Simulation summary

Hg3S2Se in No. 9 was studied in DFT (r2SCAN), where its formation energy equals -0.22 eV/atom.
Au12ZnIn3 in Pmm2 was studied in DFT (r2SCAN), where its formation energy equals -0.13 eV/atom.
Within DFT (r2SCAN), Mn10Pb3Si3 in No. 8 is found to have a formation energy of 0.08 eV/atom.
In2V2O7 in Fd-3m was studied in DFT (r2SCAN), where its formation energy equals -2.20 eV/atom.
CN3Ti4 in No. 139 was studied in DFT (r2SCAN), where its formation energy equals -1.73 eV/atom.
Ag16RhSe32Y15 in No. 1 was studied in hybrid DFT (HSE06), where its formation energy equals -1.34 eV/atom.
Within r2SCAN+rVV10, ZrRh2Cu in Fm-3m (no spin) is found to have a formation energy of -0.57 eV/atom.
beta-Mn-type Al2CW3 was studied in DFT (r2SCAN), where its formation energy equals -0.04 eV/atom.